{"formula": "CuOsSc2", "sg": "P4/mmm, tetragonal", "xc": "LDA", "density of states within about 0.2 eV of the Fermi level [states/eV per atom]": 0.589, "mean Fermi velocity [10⁵ m/s]": 4.523}
{"formula": "S3Se3Sn2Ta", "sg": "P3m1, trigonal", "case": "at the lattice parameters of TaPt2S3Se3", "xc": "rev-vdW-DF2", "density of states within about 0.2 eV of the Fermi level [states/eV per atom]": 0.236}